DFT results

| Compound | Space group | System | Functional | Remark | Mean radial displacement of the defect's first coordination shell (positive outward) [Å] | Greatest distance moved by any host atom [Å] |
|---|---|---|---|---|---|---|
| Mg₂Ir₄GaSb (magnesium iridium gallium antimonide) | R3̄m, #166 | neutral Ir vacancy (VIr) (8-fold site), 32 atoms/cell | DFT-PBE | - | -0.127 | 0.333 |
| LaYO3 | P3m1 | neutral Y vacancy, 30-atom cell | DFT-PBEsol | - | 0.233 | 0.752 |
| ordered BaZr₀.₅Ti₀.₅O₃ | Fm3̄m, #225 | neutral O vacancy (VO), 40 atoms/cell | DFT-PBEsol | - | 0.083 | 0.098 |
| Nb₃MoN₄ (niobium molybdenum nitride) | Pmm2, #25 | neutral Mo vacancy (VMo), 32 atoms/cell | DFT-PBEsol | - | 0.100 | 0.124 |
| HfCo₄Al₈ intermetallic | C2/m, #12 | neutral Co-on-Al antisite defect (CoAl) (next to 6 Al and 4 Co), 26 atoms/cell | DFT-PBEsol | - | -0.067 | 0.196 |
| YHg intermetallic | Pm3̄m, #221 | neutral Y vacancy (VY), 32 atoms/cell | DFT-r2SCAN | - | 0.063 | 0.184 |
| NbWCN | Pmm2, #25 | neutral C vacancy (VC), 32 atoms/cell | DFT-r2SCAN | - | 0.013 | 0.041 |
| ordered Hf₀.₇₅Zr₀.₂₅O₂ | Pmm2, #25 | neutral Hf vacancy (VHf) (site 1 of 2), 24 atoms/cell | DFT-r2SCAN | - | 0.043 | 0.249 |
| wurtzite MgTe | - | neutral Te vacancy (VTe), 36 atoms/cell | DFT-PBE | - | -0.362 | 0.522 |
| In2SeS | R3m | neutral In vacancy (next to 1 In and 3 Se), 28-atom cell | PBE+D3(BJ) | - | -0.796 | 1.232 |
| 2H-WSe₂ | - | neutral Se vacancy (VSe), 24 atoms/cell | PBE+D3(BJ) | - | -0.077 | 0.096 |
| SiC₇ | P4̄2m, #111 | neutral C vacancy (VC) (site 2 of 3), 32-atom supercell at -1% (001) epitaxial strain | DFT-PBE | - | 0.037 | 0.248 |
| pyrite FeS2 | Pa-3 | neutral S vacancy, 24-atom cell | DFT-r2SCAN | - | -0.002 | 0.259 |
| GeSi₂N₄ | I4̄2d, #122 | neutral Si-on-Ge antisite defect (SiGe), 28 atoms/cell | DFT-PBE | - | -0.094 | 0.095 |
| 2H-AlP | - | neutral Al vacancy (VAl), 36 atoms/cell | DFT-r2SCAN | doubtful: the run may have ended in a false, metastable or unconverged electronic or spin state | 0.008 | 0.093 |
| ordered Ge₀.₅Si₂.₅N₄ | Pm, #6 | neutral N vacancy (VN) (site 1 of 8), 28 atoms/cell | DFT-PBE | - | -0.075 | 0.200 |
| ordered TiTa₀.₅Nb₀.₅C₂ | R3m, #160 | neutral Ta-on-Nb antisite defect (TaNb), 32 atoms/cell | DFT-r2SCAN | - | -0.010 | 0.010 |
| W₂MoSi₆ (tungsten molybdenum silicide) | C222, #21 | neutral W-on-Mo antisite defect (WMo), 36 atoms/cell | DFT-PBEsol | - | 0.004 | 0.007 |
| ordered Sn₀.₂Ge₀.₈S₀.₂Te₀.₈ | Cm, #8 | neutral Ge vacancy (VGe) (site 1 of 4), 30 atoms/cell | DFT-r2SCAN | - | 0.053 | 0.189 |
| HfNbTi2O8 | Pmmm | neutral O vacancy (next to 1 Nb and 2 Ti), 36-atom cell | DFT-r2SCAN | - | -0.091 | 0.405 |
| AgSbBr4 | P2/m | neutral Ag vacancy, 24-atom cell | PBE+D3(BJ) | - | 0.004 | 0.177 |
| ordered Cd₀.₅Hg₀.₂₅Zn₀.₂₅Se | P3m1, #156 | neutral Zn vacancy (VZn), 32 atoms/cell | DFT-PBE | - | -0.016 | 0.261 |
| ordered NbAs₀.₅P₀.₅ | Imm2, #44 | neutral Nb vacancy (VNb) (next to 2 As and 4 P), 36 atoms/cell | DFT-r2SCAN | - | -0.003 | 0.083 |
| GeSi13 | R3m | neutral Si vacancy (site 6 of 13), 42-atom cell | DFT-PBEsol | - | -0.499 | 1.210 |
| ordered Rb₁.₅K₀.₅HF | I4/mmm, #139 | neutral F vacancy (VF), 32 atoms/cell | DFT-r2SCAN | - | 0.130 | 0.204 |
| Mo₂RuIrO₈ (molybdenum ruthenium iridium oxide) | Cmmm, #65 | neutral O vacancy (VO) (next to 1 Ir, 1 Mo and 1 Ru), 24 atoms/cell | DFT-PBE | - | -0.055 | 0.259 |
| ferroelectric LiTaO₃ | - | neutral Ta-on-Li antisite defect (TaLi), 40 atoms/cell | DFT-PBE | - | 0.005 | 0.178 |
| HfZr2SiO8 | I-4 | neutral O vacancy (4-fold site), 24-atom cell | DFT-PBE | - | -0.214 | 0.215 |
| lacunar spinel Mo₄GaSe₈ | - | neutral Mo-on-Se antisite defect (MoSe) (4-fold site), 26 atoms/cell | DFT-PBEsol | - | -0.101 | 0.355 |
| ordered W₀.₅Mo₀.₅Te₂ | Pm, #6 | neutral W vacancy (VW) (site 1 of 2), 24 atoms/cell | rVV10 | - | 0.047 | 0.770 |
| Co₂CrSi (cobalt chromium silicide) | Fm3̄m, #225 | neutral Co vacancy (VCo), 32 atoms/cell | DFT (LDA) | - | -0.103 | 0.166 |
| HfGeO₄ | C2/c, #15 | neutral Hf vacancy (VHf), 24 atoms/cell | DFT-r2SCAN | - | 0.318 | 0.751 |